GeOCl2 in Pnna was studied in r²SCAN+rVV10 shifted to the HSE06 gap, where its refractive index at long wavelengths equals 1.64, its electronic permittivity equals 2.70, its refractive index at 589 nm equals 1.66, its birefringence at long wavelengths equals 0.049, its birefringence at 589 nm equals 0.053 and its Abbe number equals 45.
C14H8Cu2N14 in P21/c was studied in r²SCAN+rVV10 shifted to the HSE06 gap, where its refractive index at long wavelengths equals 1.72, its electronic permittivity equals 2.96, its refractive index at 589 nm equals 1.76, its birefringence at long wavelengths equals 0.167, its birefringence at 589 nm equals 0.186 and its Abbe number equals 25.
CsLaTeCl₂ in No. 63 was studied in r²SCAN+rVV10 shifted to the HSE06 gap, where its refractive index at long wavelengths equals 2.07, its electronic permittivity equals 4.29, its refractive index at 589 nm equals 2.20, its birefringence at long wavelengths equals 0.274, its birefringence at 589 nm equals 0.386 and its onset of direct absorption at 1 per μm equals 1.88 eV.
Within r²SCAN+rVV10 shifted to the HSE06 gap, CsRbSiSe₂S in No. 12 is found to have a refractive index at long wavelengths of 1.97, an electronic permittivity of 3.87, a refractive index at 589 nm of 2.03, a birefringence at long wavelengths of 0.139, a birefringence at 589 nm of 0.172 and a Abbe number of 20.
RbCuSe₄ in No. 19 was studied in r²SCAN+rVV10 shifted to the HSE06 gap, where its refractive index at long wavelengths equals 2.79, its electronic permittivity equals 7.78, its refractive index at 589 nm equals 3.18, its birefringence at long wavelengths equals 0.762, its birefringence at 589 nm equals 0.828 and its onset of direct absorption at 1 per μm equals 1.89 eV.
Within r²SCAN shifted to the HSE06 gap, KNaEuTaO₅ in No. 129 is found to have a refractive index at long wavelengths of 1.79, an electronic permittivity of 3.22, a refractive index at 589 nm of 1.82, a birefringence at long wavelengths of 0.023, a birefringence at 589 nm of 0.029 and a Abbe number of 35.
Li₄PtRuO₆ in No. 5 was studied in r²SCAN shifted to the HSE06 gap, where its refractive index at long wavelengths equals 2.31, its electronic permittivity equals 5.36, its refractive index at 589 nm equals 2.52, its birefringence at long wavelengths equals 0.241, its birefringence at 589 nm equals 0.642 and its onset of direct absorption at 1 per μm equals 2.01 eV.
Within r²SCAN+rVV10 shifted to the HSE06 gap, Na₂LaNdSe₄ in No. 10 is found to have a refractive index at long wavelengths of 2.38, an electronic permittivity of 5.66, a refractive index at 589 nm of 2.56, a birefringence at long wavelengths of 0.132, a birefringence at 589 nm of 0.173 and an onset of direct absorption at 1 per μm of 3.24 eV.